{"formula": "CaLaMg2Ge2", "sg": "P-3m1", "xc": "r2SCAN", "formation energy from the elements [eV per atom]": -0.61}
{"formula": "monoclinic K3ErY2O6", "sg": "C2/m", "xc": "r2SCAN", "formation energy from the elements [eV per atom]": -3.04}
{"formula": "hexagonal Ca4Cu3Zn2P5", "sg": "P63/mmc", "xc": "r2SCAN with spin–orbit coupling", "energy separation of the spin-split valence bands [meV]": 0.00, "coefficient α of the SOC-induced valence-band spin splitting [eV Å]": 0.00, "conduction band spin-splitting energy [meV]": 0.00, "linear spin-splitting coefficient of the conduction band [eV Å]": 0.00}
{"formula": "monoclinic Ba3Sn2As4", "sg": "C2/c", "xc": "r2SCAN+rVV10", "Sn-site V_zz [×10²¹ V/m²]": -9.90, "quadrupole asymmetry parameter for tin": 0.52}
{"formula": "Ta4WRu3", "sg": "I4/mmm", "xc": "r2SCAN", "ρλ along the worst axis [×10⁻¹⁶ Ω m²]": 21.0}
{"formula": "tetragonal Rb2BiInTe4", "sg": "I-42m", "xc": "r2SCAN+rVV10", "Rb 4p electron count per atom (filled states)": 6.0, "occupied Rb 4p band centre relative to the VBM [eV]": -11.53, "Bi 6s electron count per atom (filled states)": 2.0, "occupied Bi 6s band centre relative to the VBM [eV]": -11.01, "Bi 6p electron count per atom (filled states)": 2.5, "In 5s electron count per atom (filled states)": 1.1}
{"formula": "orthorhombic CsBaVO4", "sg": "Pnma", "xc": "r2SCAN with spin–orbit coupling", "energy separation of the spin-split valence bands [meV]": 0.00, "coefficient α of the SOC-induced valence-band spin splitting [eV Å]": 0.00, "conduction band spin-splitting energy [meV]": 0.00, "linear spin-splitting coefficient of the conduction band [eV Å]": 0.00}
{"formula": "orthorhombic Ca2AuGa3", "sg": "Pmm2", "xc": "r2SCAN", "elastic constant C44 [GPa]": 55.6, "elastic constant C55 [GPa]": 35.2, "elastic constant C66 [GPa]": 39.1}
{"formula": "trigonal Sr6Rh2Ag", "sg": "P-31m", "xc": "r2SCAN", "calculated VBM–CBM gap [eV]": 0.00}
{"formula": "monoclinic CePa2Pu3N6", "sg": "C2/m", "xc": "r2SCAN", "μ_Ce [μ_B]": -0.42, "μ_Pa [μ_B]": 0.11}
{"formula": "monoclinic CaAl2TiO6", "sg": "C2/c", "xc": "r2SCAN", "energy separation between the two highest valence bands [eV]": 0.00}
{"formula": "rhombohedral NiMn3O8", "sg": "R-3m", "xc": "r2SCAN+U+rVV10", "mean Bader effective charge Q_B of Ni [e]": 1.54, "mean Bader effective charge Q_B of Mn [e]": 1.99, "mean Bader effective charge Q_B of O [e]": -0.94}
{"formula": "triclinic Zr15VO32", "sg": "P1", "xc": "r2SCAN+U", "mean Bader basin volume V_Bader of Zr [Å3]": 10.0, "mean Bader basin volume V_Bader of V [Å3]": 7.4, "mean Bader basin volume V_Bader of O [Å3]": 12.7}
{"formula": "monoclinic K2CeThTe4", "sg": "P2/m", "xc": "r2SCAN+rVV10", "net magnetic moment μ [μ_B/atom]": 0.00}
{"formula": "CuC10N2H8I2Cl2", "sg": "P-1", "xc": "r2SCAN+rVV10 shifted to the HSE06 gap", "n (λ = 589 nm, E at 22° to a)": 1.74, "real part of the refractive index at 589 nm with the electric field 10° off the b axis": 1.92, "principal refractive index at 589 nm (axis inclined 16° to c)": 2.14}
{"formula": "orthorhombic RbClO2", "sg": "Cmcm", "xc": "r2SCAN", "pressure coefficient of the band gap dE_g/dP [meV/GPa]": -70.2, "calculated band-gap deformation potential dE_g/d ln V [eV]": 1.35, "calculated direct-gap volume deformation potential a_V [eV]": -0.02, "B [GPa]": 19.2}
{"formula": "hexagonal Hf3Ti2Rh3", "sg": "P63/mcm", "xc": "r2SCAN", "size of the spin moment per titanium atom with spin-orbit interaction included [μ_B]": 0.36}
{"formula": "orthorhombic LaZrS3", "sg": "Cmcm", "xc": "r2SCAN", "remark": "metallic, and in good metals electrons carry most of the heat", "bulk-to-shear modulus ratio": 2.04, "longitudinal wave velocity [km/s]": 5.57, "transverse speed of sound [km/s]": 3.03, "mean acoustic wave velocity [km/s]": 3.38, "θ_D [K]": 358, "minimum lattice thermal conductivity [W/mK]": 0.82}
{"formula": "hexagonal La5CoPb3", "sg": "P63/mcm", "xc": "r2SCAN", "net magnetic moment μ [μ_B/atom]": 0.00}
{"formula": "monoclinic K2CeAlSi4O12", "sg": "C2/c", "xc": "HSE06", "max abs(m) in Ce atomic spheres [μ_B]": 0.94}
{"formula": "BaMg(CO3)2", "sg": "R-3m", "xc": "r2SCAN shifted to the HSE06 gap", "direct absorption onset at α = 1 μm⁻¹ [eV]": 7.38, "calculated absorption onset energy minus bandgap [eV]": 1.34, "direct absorption onset at α = 10 μm⁻¹ [eV]": 8.13, "direct contribution to the absorption coefficient at 589 nm [per μm]": 0.00, "η_max of an ideal 0.5 μm thick solar cell (direct transitions only) [%]": 0.0}
{"formula": "Na3Sc2V3O12 garnet", "xc": "r2SCAN", "absolute value of the nuclear quadrupole coupling constant of scandium [MHz]": 7.95, "highest nuclear quadrupole resonance frequency of scandium [MHz]": 1.70, "V-site V_zz [×10²¹ V/m²]": -3.49, "quadrupole asymmetry parameter for vanadium": 0.00, "absolute value of the nuclear quadrupole coupling constant of vanadium [MHz]": 4.39, "highest nuclear quadrupole resonance frequency of vanadium [MHz]": 0.940}
{"formula": "tetragonal Y8Sc", "sg": "I4/mmm", "xc": "r2SCAN", "interstitial electron count per f.u.": 0.25}
{"formula": "monoclinic TaW2", "sg": "C2/m", "xc": "r2SCAN", "average interband contribution to Im(ε) in the 800–2500 nm range": 36}